Q: What does r2SCAN give for Si5C (P-6m2) (-3% uniaxial strain along [1-100], other dimensions held) (remark: without LO-TO splitting)?
A: The highest zone-center phonon frequency is 743 cm⁻¹.

Task: estimate the HSE06 result for Al₃GaBAs₅ (R3m) ((0001) biaxial strain, ε = -1.5%) (remark: without LO-TO splitting).
Answer: highest zone-center phonon frequency 647 cm⁻¹